First-principles data

1. interstitial nitrogen in the Σ9 (221)[1-10] symmetrical tilt boundary of CsCl-structured RuAl, 1.25 solute atoms per nm²: DFT-r2SCAN minimum N–Al separation 1.93 Å, minimum N–Ru separation 1.99 Å, Bader charge of the N solute -1.59 e, expansion normal to the boundary relative to the clean boundary 0.07 Å
2. cubic aluminum (Fm-3m, #225), substitutional-interstitial Si-N pair (Si on the Al site), 108-site supercell, 3.34 Å apart, sharing 2 host neighbours, N beside 4 Al: DFT-r2SCAN d_min(N-Al) 1.85 Å
3. CsCl-type NiAl Σ3 (112)[1-10] symmetric tilt boundary with interstitial N, 4.98 solute atoms per nm²: DFT-r2SCAN minimum N–Al separation 1.90 Å, minimum N–Ni separation 1.90 Å, Bader charge of the N solute -2.34 e, expansion normal to the boundary relative to the clean boundary 0.17 Å
4. tetragonal titanium aluminide (P4/mmm, #123), N_i diffusion, at the highest saddle for diffusion in three dimensions, N next to 2 Al and 2 Ti: DFT-r2SCAN (remark: run without spin, though r2SCAN would give the crystal moments) d_min(N-Al) 1.82 Å, d_min(N-Ti) 1.88 Å, distance from N to the nearest ideal Al lattice site 1.56 Å, site-to-site distance d for the N jump 2.47 Å
5. interstitial nitrogen impurity at the [1-10]-axis (112) symmetric tilt boundary in θ-CuAl2, 1.21 solute atoms per nm²: DFT-r2SCAN (remark: may include another fault beside the boundary; a lower structure may exist; the solute's site lies off the boundary plane) minimum N–Al separation 1.84 Å, expansion normal to the boundary relative to the clean boundary 0.06 Å
6. tetragonal titanium trialuminide (I4/mmm, #139), N_i diffusion, at the highest saddle for diffusion in three dimensions, N next to 3 Al and 1 Ti: DFT-r2SCAN d_min(N-Al) 1.79 Å, d_min(N-Ti) 2.28 Å, distance from N to the nearest ideal Al lattice site 1.35 Å, site-to-site distance d for the N jump 2.00 Å
7. N-decorated interface (11.5 N/nm²) between two L1_2-phase Al3Sc(111) crystals, listed from the bottom up, close-packed rows parallel, the two leads aligned: DFT-r2SCAN (remark: an idealized interface) minimum N–Al separation 1.87 Å, minimum N–Sc separation 2.20 Å
8. AuAl2 (Fm-3m), N trapped at a vacancy of Au, N next to 4 Al: DFT-r2SCAN d_min(N-Al) 1.96 Å, off-center displacement of N from the vacancy at the nearest ideal Au site 1.22 Å